First-principles data

We ran vdW-DF-C09 on Rh$_3$Co$_4$(11$\bar{2}$0) surface [No. 160] (film thickness 6.5 Å) and found that its DOS near E$_F$ (about ±0.2 eV) is 1.470 states/eV per atom, its spin polarization near E$_F$ is -20.79 % and its largest atomic spin magnetic moment is 1.894 μ_B. When CoPdAu$_2$Sn$_4$ [No. 12] is calculated with HSE06, the DOS near E$_F$ (about ±0.2 eV) is 0.347 states/eV per atom. When Hf$_3$Au$_5$(110) surface [No. 123] (film thickness 12.4 Å) is calculated with TM, the DOS near E$_F$ (about ±0.2 eV) is 0.580 states/eV per atom. When η-AuSn$_4$(010) surface [No. 68] (film thickness 17.6 Å) is calculated with r2SCAN+D3(BJ)+SOC (remark: doubtful), the DOS near E$_F$ (about ±0.2 eV) is 0.461 states/eV per atom.